First-principles data

* Ta4Ba5O15 [P-3m1, No. 164]: r²SCANh formation energy from the elements -3.33 eV atom⁻¹
* Cr2WSbO8 [P2]: r2SCAN largest site-resolved magnetic moment 2.49 μB, net magnetization 0.00 T, absolute value of the spin polarization at E_F 0.0 %, energy of the lowest non-ferromagnetic order relative to the ferromagnetic state -6 meV per magnetic atom
* Cs3N5O4 [Imm2, No. 44]: HSE06 density 2.80 g/cm^3
* OsMnLaO6 [P312, No. 149]: r²SCAN with spin-orbit coupling, self-consistent self-consistent r2SCAN magnetocrystalline anisotropy constant K 17.17 MJ/m³, self-consistent r2SCAN magnetic anisotropy energy per magnetic atom 6.266 meV
* KTi2F7 [Fmmm]: r²SCAN+U net magnetization 0.00 Bohr magnetons per atom
* GaCd3Sb3 [P-1, No. 2]: r²SCAN+rVV10 formation energy from the elements -0.02 eV atom⁻¹
* Bi5Pr4Li2K4 [P-3m1, No. 164]: r2SCAN density 4.76 g/cm^3, E_hull (compound itself excluded from the hull) 0 meV/atom, N(E_F) 0.30 per eV per atom
* CuFe12N4 [Im-3, No. 204]: r2SCAN net magnetization 0.69 Bohr magnetons per atom
* Al2LuLaO6 [Imm2, No. 44]: r2SCAN density 7.36 g/cm^3, atomisation energy per atom 6.81 eV atom⁻¹
* TaSrCsO4 [Cmcm, No. 63]: HSE06 computed energy band gap 4.20 eV
* CdCsH3 [Pm-3m, No. 221]: r2SCAN volume 15.9 Å3/atom
* aluminum tetraoxycarbide (Al4CO4) [I-4, No. 82]: r2SCAN density 2.91 g/cm^3, E_hull (compound itself excluded from the hull) 73 meV/atom, atomisation energy per atom 6.14 eV atom⁻¹
* MoWCr2O8 [C2, No. 5]: r2SCAN volume 10.3 Å3/atom
* Al8Cr [P-31m, No. 162]: r2SCAN volume 15.5 Å3/atom
* NiMnO5As [C2/c, No. 15]: r²SCAN+U current spin polarization P (maximized over direction) 0.0 %, largest altermagnetic splitting between spin-up and spin-down bands 0.00 eV, average altermagnetic spin splitting 0.000 eV, energy by which the lowest altermagnetic ordering is favored over its best non-AM competitor -8.5 meV per magnetic atom
* Ga3ZnLu3Si2O14 [P321, No. 150]: HSE06 computed energy band gap 4.77 eV